We ran HSE06 on monoclinic PdNiBa2O4 (P21/m, #11) and found that its computed band gap is 3.33 eV. When Te2S6 (P21/c) is calculated with HSE06, the computed band gap is 2.21 eV. We ran r2SCAN on orthorhombic Mo2Nb3C (Cmcm, #63) and found that its computed band gap is 0.00 eV. We ran r2SCAN+rVV10 on P2O5 (P21) and found that its computed band gap is 5.99 eV. In the lab, P2O5 (amorphous) shows an optical gap of 8.6 eV (UV absorption edge). We ran r2SCAN on orthorhombic IrRh2V (Cmcm, #63) and found that its computed band gap is 0.00 eV. When PbHgO3 (R-3) is calculated with r2SCAN, the computed band gap is 0.00 eV. We ran r2SCAN+rVV10 on monoclinic GeV2Se5 (P21/m, #11) and found that its computed band gap is 0.00 eV. We ran r2SCAN+rVV10 on monoclinic Ru2TiP3 (P21/c, #14) (no spin) and found that its computed band gap is 0.00 eV. We ran r2SCAN on CuIrO2 (R-3m) and found that its computed band gap is 1.26 eV. When orthorhombic PdNi3Cr3 (Amm2, #38) is calculated with r2SCAN, the computed band gap is 0.00 eV. We ran r2SCAN on trigonal Mo13V6N20 (P-31m, #162) and found that its computed band gap is 0.00 eV. We ran r2SCAN on cubic Co2MgS4 (Fd-3m, #227) and found that its computed band gap is 1.15 eV. When tetragonal CO2 (P42/mnm, #136) is calculated with HSE06, the computed band gap is 8.41 eV. We ran HSE06 on monoclinic ReTi2O6 (P21/c, #14) and found that its computed band gap is 1.66 eV. We ran r2SCAN+rVV10 on orthorhombic WFe2Cu2S5 (Cmcm, #63) and found that its computed band gap is 0.00 eV. When rhombohedral RuSnBaO5 (R-3m, #166) is calculated with r2SCAN, the computed band gap is 0.12 eV. When hexagonal LiBe3AlC2H2 (P63mc, #186) is calculated with HSE06, the computed band gap is 2.05 eV. We ran r2SCAN on hexagonal Ni5Sc3La2 (P63/mmc, #194) and found that its computed band gap is 0.00 eV. We ran HSE06 on tetragonal Fe6Sr4PoO12Te (I4mm, #107) and found that its computed band gap is 2.16 eV. When α-BaB2O4 is calculated with HSE06, the computed band gap is 6.29 eV. Experiment gives BaB2O4 (β, R3c) a band gap of 6.2 eV (single crystal, 298 K, direct). We ran DD-RSH-CAM with spin-orbit coupling on NaCl-type MgSe and found that its computed band gap is 2.95 eV. As measured, MgSe (zinc blende, F-43m) has a band gap of 4.05 eV (300 K). When Mg2Be2ON2 (R-3m) is calculated with HSE06, the computed band gap is 5.48 eV. We ran r2SCAN+rVV10 on trigonal TaSiN2H (P3m1, #156) and found that its computed band gap is 0.71 eV. When orthorhombic MnYB2 (Pnma, #62) is calculated with r2SCAN, the computed band gap is 0.00 eV. When orthorhombic C3S2 (Cmce, #64) is calculated with r2SCAN+rVV10, the computed band gap is 1.93 eV. When defect chalcopyrite Al2ZnSe4 is calculated with HSE06, the computed band gap is 3.30 eV. In the lab, it shows a band gap of 3.5 eV (single crystal, 298 K). We ran r2SCAN on InMo2O2 (R-3m) and found that its computed band gap is 0.00 eV. We ran r2SCAN on rhombohedral WZn3O6 (R3, #146) and found that its computed band gap is 2.95 eV. We ran HSE06 on orthorhombic Nb3YO6 (Immm, #71) and found that its computed band gap is 0.67 eV. When Mo4Ir5Ge (P4/mmm) is calculated with r2SCAN, the computed band gap is 0.00 eV. We ran r2SCAN on tetragonal CuO (P42/m, #84) and found that its computed band gap is 0.49 eV. We ran r2SCAN+rVV10 on triclinic MoBiSbSe5 (P-1, #2) and found that its computed band gap is 0.60 eV.